Computed values

| formula | space group | system | functional | remark | result |
|---|---|---|---|---|---|
| RbCrSe2 | R-3m | (11-20) surface, 3.8 Å film | PBEsol | - | net spin moment 0.8 μB/atom |
| Ni₅AsTeSe | Cmcm | - | LDA | doubtful: it includes the strain energy of another functional's geometry | ΔHf -0.1 eV/atom |
| Ti-Nb-Al compound TiNbAl | P6₃/mmc | - | r2SCAN | - | ΔHf -0.4 eV/atom |
| Cs₂PoCl₂Br₄ | I4/mmm | - | HSE06 | - | lattice constant a 7.907 Å; c lattice constant 11.17 Å |
| In₂MnZr₂S₆ (indium manganese zirconium sulfide) | C2/m | - | MS1 | not the ground state | max. atomic spin moment ms 4.393 μ_B |
| RuIn3 | P42/mnm | - | MACE-MPA-0+D3(BJ) (machine-learned potential) | - | cell volume per atom 22 Å³ per atom |
| Sc-Pt-Ag compound ScPtAg | P4/nmm | v_Sc (q = 0) center, pure-element reservoirs, 24-atom supercell | HSE06 | doubtful: it includes the strain energy of another functional's geometry | E_form 4.1 eV |
| Ta₃Cr₅N₄ (tantalum chromium nitride) | P4mm | v_Ta (q = 0) center (site 2 of 3), 48 atoms per supercell | r2SCAN | doubtful: the cells may be in different spin or electronic states, so their differences needn't come from the stated change | mean outward NN displacement Δr around the defect 0.048 Å; maximum host-atom displacement 0.205 Å |
| ordered Ba₀.₅Sr₀.₅O | P4/mmm | - | DSH | - | computed energy gap 5.0 eV |
| CuIrS₂ (copper iridium sulfide) | R-3m | (11-20) slab, film 10.7 angstroms in thickness | PBEsol | - | electron affinity χ 5.0 eV |
| Au-Ag-Sn-Bi compound Au₂Ag₂SnBi | I4mm | (1 0 0) slab, film 6.2 angstroms in thickness | PBEsol | - | surface formation energy 0.8 J m-2 |
| Ti-Pd-Ni-Al compound TiPdNiAl | F-43m | - | vdW-DF3-opt1 | - | N(E) within ~0.2 eV of EF 0.861 states/eV per atom; mean Fermi speed 3.114 10⁵ m/s |